DFT results

compound  space group  case  observed  theory  calculated E_g [eV]
CaScAu2Ga2  No. 164  constrained to the SrScAu2Ga2 lattice  -  r2SCAN  0.00
WSCl4  No. 2  under 2 GPa  -  r2SCAN+D3(BJ)  1.86
MgTi2W  No. 123  -  -  HISS  0.00
InSb  -  uniaxial strain ∥ [001]: -1.2%  unstrained InSb (zincblende, F-43m): band gap = 0.17 eV (300 K)  HSE06  0.26
Al3BP4  P-4m2  -  -  DD-RSH-CAM  1.87
Na2ZnSiTe4  No. 82  -  -  AM05  1.72
Mg2HgSTe2  No. 44  -  -  MS2  1.29
Cd7S5Te2  R3m  -  -  HSE03  0.48